Simulation summary

According to rev-vdW-DF2, Co(CH3C(CH2)CH3)Cl adsorbed on Al/Co-terminated CoAl(110) has a shortest adsorbate-to-substrate Co–Al bond distance of 2.28 Å, a nearest-neighbor distance from adsorbate Co to surface Co of 2.53 Å, a shortest adsorbate-to-substrate C–Co bond distance of 2.22 Å, a shortest adsorbate-to-substrate H–Co bond distance of 1.84 Å, a shortest adsorbate-to-substrate Cl–Co bond distance of 2.29 Å and a longest intra-adsorbate Co-C bond length of 2.00 Å.